MgSe2 (space group C2/m, monoclinic)
functional: DFT (PBEsol)
energy relative to the Pnnm structure: 65.27 meV/atom